With B3LYP-D4/C-PCM, we obtain for the TS of H3O⁺-assisted aqueous acid hydrolysis of the W–O bond in the WO2(OH)–OWO2OH cluster model of WO3 (no further explicit waters, etchant at 1 mol/L, hydrolysis; at this point: W-O breaks) a W-O distance (bond to the leaving group) of 3.012 Å and a magnitude of the imaginary frequency of 82 cm-1.